First-principles data

With r2SCAN, we obtain for Y5ZrN6 (C2/m) a share of the positive part of the expansion at 300 K that modes with a negative Grüneisen parameter cancel, by r2SCAN of 0.00 % and a mean linear thermal expansion at 300 K in the full quasi-harmonic approximation by r2SCAN of 8.2 10⁻⁶/K.

With r2SCAN, we obtain for tetragonal ordered Al$_{2}$CSe$_{0.5}$S$_{0.5}$ (I$\bar{4}$) a calculated band gap of 1.87 eV.